We ran HSE06 on r2SCAN+rVV10 geometries on wurtzite GaN with Nd on 33.3% of the cation sites (stress-free, one quasi-random Ga32Nd16N48 cell) (remark: this method missed its lab check; 4f levels left out) and found that its calculated band gap Eg (counting any defect levels) is 2.58 eV. We ran DFT (PBEsol) on HfO2 in space group Pca2₁ (No. 29) (lattice-matched to the polar phase's (011) plane under +1% biaxial strain, in its own preferred orientation by energy) (remark: not checked against measurements) and found that its calculated band gap Eg is 4.36 eV. When HfO2 in the polar orthorhombic Pca2_1 structure with La replacing 3.12% and Al replacing 3.12% of the cations, charge-balanced by vacancies on 1.56% of the O sites (stress-free, single Hf30LaAlO63 special quasirandom structure, collective polarization reversal through the nonpolar tetragonal intermediate) is calculated with HSE06 on r2SCAN+rVV10 geometries (remark: the tetragonal structure is distorted), the calculated band gap Eg (at the transition state) is 5.42 eV. We ran DFT (PBEsol) on (La, Nb) co-doped monoclinic HfO2 (P21/c) with 6.25% La and 6.25% Nb on the cation sites (epitaxially strained to the (001) plane of the polar phase at 0% biaxial strain, in its own lowest-energy orientation, single Hf28La2Nb2O64 SQS) (remark: not checked against measurements) and found that its calculated band gap Eg (counting any defect levels) is 3.04 eV. When zinc blende Ga0.75Sc0.25N with In on 12.5% of the cation sites (stress-free, one quasi-random Ga30Sc12In6N48 cell) is calculated with r2SCAN+rVV10 (remark: the same calculation in HSE06 missed its lab check), the calculated band gap Eg (counting any defect levels) is 2.35 eV. We ran DFT (PBEsol) on rutile TiO2 with 2 Al for Ti and 1 O vacancy in 16 formula units (lowest arrangement found, (100) film at +2% biaxial strain, space group P1) (remark: not checked against measurements; the rutile cell can't hold a distortion that may lower it) and found that its calculated band gap Eg is 2.08 eV. When Ge-doped ZrO2 in the polar Pca2₁ phase, 12.5% of cation sites, with the dopants aggregated on neighbouring sites (supercell of Zr28Ge4O64, σij = 0 for all components) is calculated with HSE06 hybrid DFT (remark: not checked against measurements), the calculated band gap Eg (counting any defect levels) is 5.39 eV. When Hf0.5Zr0.5O2 in the monoclinic P21/c phase (epitaxially strained to the (001) plane of the polar phase at +1% biaxial strain, in its own lowest-energy orientation, single Hf16Zr16O64 SQS) is calculated with HSE06 on r2SCAN+rVV10 geometries (remark: not checked against measurements), the calculated band gap Eg is 5.44 eV. We ran HSE06 on r2SCAN+rVV10 geometries on polar orthorhombic (Pca21) Hf0.25Zr0.75O2 (stress-free, one quasi-random Zr24Hf8O64 cell, uniform polarization reversal through the tetragonal structure) and found that its calculated band gap Eg (at the transition state) is 5.89 eV. When tetragonal (P42/nmc) ZrO2 with Si on 6.25% of the cation sites (clamped to the polar phase's (111) plane at -3% biaxial strain, in its own lowest orientation, one quasi-random Zr30Si2O64 cell) is calculated with r2SCAN+rVV10 (remark: not checked against measurements; the tetragonal cell is distorted, and is tetragonal only on average), the calculated band gap Eg (counting any defect levels) is 4.55 eV. When CaTiO3 (perovskite) ((001) film clamped to the lattice of SrRuO3, space group Pmn21) is calculated with DD-PBE0 on r2SCAN+rVV10 geometries (remark: not checked against measurements), the calculated band gap Eg is 4.35 eV. When polar orthorhombic (Pca21) Hf0.5Zr0.5O2 with Sn on 12.5% of the cation sites (stress-free, one quasi-random Hf14Zr14Sn4O64 cell, uniform polarization reversal through the tetragonal structure) is calculated with HSE06 on r2SCAN+rVV10 geometries (remark: the tetragonal structure is no minimum here, so the path may pass by others), the calculated band gap Eg (at the transition state) is 5.33 eV. When O-deficient, Pr-doped monoclinic HfO2 (P21/c), 6.25% of cation sites holding Pr and 1.56% of O sites empty for charge neutrality (fully relaxed, single Hf30Pr2O63 SQS) is calculated with r2SCAN+rVV10 (remark: not checked against measurements; 4f levels left out), the calculated band gap Eg (counting any defect levels) is 4.01 eV. When polar orthorhombic (Pca21) Hf0.5Zr0.5O2 with Gd on 6.25% of the cation sites and compensating vacancies on 1.56% of the O sites ((001) film at 0% biaxial strain, one quasi-random Hf15Zr15Gd2O63 cell, uniform polarization reversal with the polar and spacer layers swapping roles) is calculated with HSE06 on r2SCAN+rVV10 geometries (remark: 4f levels left out), the calculated band gap Eg (at the transition state) is 5.19 eV. We ran r2SCAN meta-GGA on O-deficient, Al-doped monoclinic HfO2 (P21/c), 12.5% of cation sites holding Al and 3.12% of O sites empty for charge neutrality (fully relaxed, single Hf28Al4O62 SQS) (remark: not checked against measurements) and found that its calculated band gap Eg (counting any defect levels) is 4.46 eV. When layered hexagonal (held flat) AlN with B on 8.33% of the cation sites (clamped to the wurtzite phase's (0001) plane at 0% biaxial strain, one quasi-random Al44B4N48 cell) is calculated with DFT-LDA (remark: the same calculation in HSE06 missed its lab check), the calculated band gap Eg (counting any defect levels) is 3.73 eV. When monoclinic (P21/c) ZrO2 with Mn on 9.38% of the cation sites and compensating vacancies on 4.69% of the O sites (stress-free, one quasi-random Zr29Mn3O61 cell) is calculated with DFT-LDA (remark: not checked against measurements), the calculated band gap Eg (counting any defect levels) is 0.59 eV. When tetragonal (P42/nmc) Hf0.5Zr0.5O2:Co with Co at a cation-site fraction of 3.12% and compensating V_O at an O-site fraction of 1.56% (fully relaxed, single Zr16Hf15CoO63 SQS) is calculated with HSE06 hybrid DFT (remark: not checked against measurements), the calculated band gap Eg (counting any defect levels) is 4.72 eV. We ran HSE06 on r2SCAN+rVV10 geometries on polar orthorhombic (Pca21) ZrO2 with Y on 6.25% of the cation sites and compensating vacancies on 1.56% of the O sites (stress-free, one quasi-random Zr30Y2O63 cell, uniform polarization reversal with the polar and spacer layers swapping roles) and found that its calculated band gap Eg (at the transition state) is 5.12 eV. When tetragonal (P42/nmc) Hf0.5Zr0.5O2:Ba with Ba at a cation-site fraction of 9.38% and compensating V_O at an O-site fraction of 4.69% (fully relaxed, single Zr15Hf14Ba3O61 SQS) is calculated with HSE06 hybrid DFT (remark: not checked against measurements; the tetragonal cell is distorted, and is tetragonal only on average), the calculated band gap Eg (counting any defect levels) is 5.55 eV. We ran DD-PBE0 on r2SCAN+rVV10 geometries on rutile-structured TiO2 with Ti-site co-substitution of 1 Ga and 1 Ta per 8-f.u. supercell (most stable configuration found, cell and ions fully relaxed, Cm symmetry) (remark: not checked against measurements) and found that its calculated band gap Eg is 3.34 eV. When (Mg, Ta)-codoped w-AlN with Mg on 16.7% and Ta on 8.33% of cation sites ((0001) layer biaxially strained by +2%, one Al36Mg8Ta4N48 quasirandom cell, no configurational averaging) is calculated with HSE06 on r2SCAN+rVV10 geometries (remark: this method missed its lab check), the calculated band gap Eg (counting any defect levels) is 3.33 eV. We ran DFT (PBEsol) on tetragonal Hf0.5Zr0.5O2:Sn (P42/nmc, Sn at 18.8% of cations) (fully relaxed, single Hf13Zr13Sn6O64 SQS) (remark: not checked against measurements) and found that its calculated band gap Eg (counting any defect levels) is 3.51 eV. We ran HSE06 on r2SCAN+rVV10 geometries on polar orthorhombic (Pca21) HfO2 with In on 18.8% of the cation sites and compensating vacancies on 4.69% of the O sites (cell relaxed to zero stress, single Hf26In6O61 SQS, all units switched together through Pbcm, oxygen penetrating the cation planes) and found that its calculated band gap Eg (at the transition state) is 3.99 eV. We ran r2SCAN+rVV10 on polar orthorhombic (Pca21) Hf0.5Zr0.5O2 with Ca on 3.12% of the cation sites and compensating vacancies on 1.56% of the O sites ((111) layer biaxially strained by +1%, one Zr16Hf15CaO63 quasirandom cell, no configurational averaging) (remark: not checked against measurements) and found that its calculated band gap Eg (counting any defect levels) is 3.96 eV. When tetragonal (P42/nmc) HfO2:Nd with Nd at a cation-site fraction of 6.25% and compensating V_O at an O-site fraction of 1.56% (epitaxially strained to the (111) plane of the polar phase at +2% biaxial strain, in its own lowest-energy orientation, single Hf30Nd2O63 SQS) is calculated with DFT (PBEsol) (remark: not checked against measurements; the tetragonal cell is distorted, and is tetragonal only on average; 4f levels left out), the calculated band gap Eg (counting any defect levels) is 4.35 eV. When (Ca, Si)-codoped w-AlN with Ca on 8.33% and Si on 8.33% of cation sites ((0001) epitaxial film, biaxial strain of 0%, alloy modelled by one Al40Ca4Si4N48 SQS, spatially uniform P reversal passing through hexagonal BN-like layers) is calculated with HSE06 on r2SCAN+rVV10 geometries, the calculated band gap Eg (at the transition state) is 4.26 eV. When zinc blende AlN co-doped with 16.7% Ca and 8.33% V on the cation sites (fully relaxed, single Al36Ca8V4N48 SQS) is calculated with HSE06 on r2SCAN+rVV10 geometries (remark: this method missed its lab check; a structure has almost no gap, so the k-mesh may be too coarse), the calculated band gap Eg (counting any defect levels) is 0.62 eV. We ran r2SCAN meta-GGA on O-deficient, Sr-doped monoclinic HfO2 (P21/c), 3.12% of cation sites holding Sr and 1.56% of O sites empty for charge neutrality (fully relaxed, single Hf31SrO63 SQS) (remark: not checked against measurements) and found that its calculated band gap Eg (counting any defect levels) is 4.38 eV. When polar orthorhombic (Pca21) HfO2 with Sr on 3.12% of the cation sites and compensating vacancies on 1.56% of the O sites ((111) film at -3% biaxial strain, one quasi-random Hf31SrO63 cell) is calculated with HSE06 on r2SCAN+rVV10 geometries (remark: not checked against measurements), the calculated band gap Eg (counting any defect levels) is 5.30 eV. We ran r2SCAN+rVV10 on HfO2:(La,Ta) in the polar Pca2₁ phase, on 12.5% and 12.5% of cation sites respectively (fully relaxed, single Hf24La4Ta4O64 SQS) (remark: not checked against measurements; the polar phase is strongly distorted) and found that its calculated band gap Eg (counting any defect levels) is 4.16 eV. We ran HSE06 on r2SCAN+rVV10 geometries on (Zn, Ti)-codoped w-AlN with Zn on 16.7% and Ti on 16.7% of cation sites (fully relaxed, single Al32Zn8Ti8N48 SQS) (remark: this method missed its lab check) and found that its calculated band gap Eg (counting any defect levels) is 2.49 eV.